{"compound": "Zr2(PO4)2(SO4)", "space_group": "Pc", "method": "hybrid DFT (HSE06)", "calculated band gap [eV]": 6.23}
{"compound": "Rh₂NbIn", "space_group": "I4/mmm", "method": "DFT (r2SCAN)", "calculated band gap [eV]": 0.00}
{"compound": "C16H18Cu3N2O18P4", "space_group": "P-1", "method": "r²SCAN+rVV10", "mean Bader charge (N) [e]": -1.36, "mean Bader charge (H) [e]": 0.28, "mean Bader charge (Cu) [e]": 1.27, "mean Bader charge (C) [e]": 0.27, "mean Bader charge (P) [e]": 3.62, "mean Bader charge (O) [e]": -1.39}
{"compound": "VWMo₁₄", "space_group": "Cmmm", "method": "DFT (r2SCAN)", "plasma frequency [eV]": 7.81, "rms Fermi velocity [×10⁵ m/s]": 8.40, "resistivity times mean free path [×10⁻¹⁶ Ω m²]": 7.14, "lowest plasma frequency [eV]": 7.61, "highest plasma frequency [eV]": 7.96, "resistivity times mean free path along best axis [×10⁻¹⁶ Ω m²]": 6.90}
{"compound": "Au₄AtCl₃", "space_group": "Cmm2", "method": "hybrid DFT (HSE06)", "calculated least direct gap [eV]": 2.09, "calculated band gap with spin-orbit coupling [eV]": 1.67, "calculated least direct gap with spin-orbit coupling [eV]": 1.67}
{"compound": "BaPtCu2", "space_group": "R3m", "method": "DFT (r2SCAN)", "volume [Å³/atom]": 22.3}
{"compound": "Ni₃CuZn₄", "space_group": "I4/mmm", "method": "DFT (r2SCAN)", "plasma frequency [eV]": 6.66, "rms Fermi velocity [×10⁵ m/s]": 8.55, "resistivity times mean free path [×10⁻¹⁶ Ω m²]": 9.73, "lowest plasma frequency [eV]": 5.93, "highest plasma frequency [eV]": 7.92, "resistivity times mean free path along best axis [×10⁻¹⁶ Ω m²]": 7.21}
{"compound": "Sr2OIBr", "space_group": "C2/m", "method": "r²SCAN+rVV10 shifted to the HSE06 gap", "onset of direct absorption at 1 per μm [eV]": 4.99, "calculated onset above band gap [eV]": 0.18, "onset of direct absorption at 10 per μm [eV]": 5.74, "direct absorption at 589 nm [per μm]": 0.00, "efficiency of an ideal solar cell 0.5 μm thick by direct absorption [%]": 0.0}